## bare Cu(111) versus bare amorphous Al2O3, initial uptake of HfCl4 after the inhibitor (dimethylamino)trimethylsilane (100 Pa; a full layer wherever it stays), at 10 Pa precursor
transition-state theory on optB88-vdW//r²SCAN+rVV10 (no better than guessing on published processes) results
remark: r2SCAN+rVV10 missed its lab check on sticking probabilities; first steps on ideal surfaces, not a film's selectivity; one patch of a glass that a learned potential made; the limits are for a further step that takes 1 s or no time; this approach missed its lab check on selectivity; uptake on bare Al2O3 may be too high
lower limit of log10 of the uptake rate on Cu(111) over that on bare Al2O3 (150 °C): -8.1
lower limit of log10 of the uptake rate on Cu(111) over that on bare Al2O3 (250 °C): -9.6
lower limit of log10 of the uptake rate on Cu(111) over that on bare Al2O3 (350 °C): -10.6
upper limit of log10 of the uptake rate on Cu(111) over that on bare Al2O3 (150 °C): 0.0
upper limit of log10 of the uptake rate on Cu(111) over that on bare Al2O3 (250 °C): 0.0
upper limit of log10 of the uptake rate on Cu(111) over that on bare Al2O3 (350 °C): 3.7